First-principles data

At the HSE06+BSE level, CaCdC2O6 (R-3) shows an Eb^exc of the direct-exciton ground state of 1.815 eV, a first bright exciton energy EX of 5.649 eV, an onset energy of strong light absorption (abs. coeff. 10/μm) of 5.515 eV, a reflectance (589 nm) of 7.982 % and a RI at 589 nm of 1.788.
At the DFT-r2SCAN level, In₂S₆Zr₃ (C2/m) shows a density of states within about 0.4 eV of the Fermi energy of 0.390 states/eV per atom.
At the DFT-PBEsol level, chalcopyrite CuGaTe₂ (I4̄2d) shows an electron effective mass of 0.04 m₀.
At the DFT-PBEsol level, SnFe3 (Pm-3m) shows a compression modulus of 173 GPa.
According to PBEsol+SOC, CFeGaLa₂ (P4/mmm) has a density of states within about 0.2 eV of the Fermi energy of 0.698 states/eV per atom, a highest spin moment of any atom of 0.938 μB and a maximum magnitude of the site-projected orbital moment of 0.086 μB.
According to DFT-PBEsol, Al₂Mo₂Ti (P4/mbm) has a V/N of 15 Å^3/atom.
According to DFT-PBEsol, Al₂GaZr (P4/mmm) (remark: without LO-TO splitting) has a highest Γ-point phonon frequency of 318 cm⁻¹.
At the DFT-HSE06 level, LaCoIn6 (P4/mmm) (remark: without LO-TO splitting) shows a highest Γ-point phonon frequency of 197 cm⁻¹.
According to DFT-HSE06, MnRbS₂ (I4̄m2) (remark: not the ground state) has a total magnetic moment per atom of 1.0 μB/atom.
According to DFT-r2SCAN, In₃Rh₄Sc (Pmmm) (under uniaxial strain of +1.5% in the [010] direction) has a V/N of 17 Å^3/atom.
At the DFT-r2SCAN level, Co₃Ru (P4/mmm) (lattice fixed to that of FeCo₃) shows a total magnetic moment per atom of 1.8 μB/atom.
According to DFT-HSE06, Br₆SbTlZn (P312) (lattice fixed to that of TlCdSbBr₆) has a calculated VBM–CBM gap of 3.5 eV.